Computed values

1. C6H12N2S4 (space group P-1), under an applied pressure of 4 GPa: HSE06+D3(BJ) electron effective mass m* 0.46 m0
2. SnCdK2I6 (space group R3): GLLB-SC electron effective mass m* 0.37 m0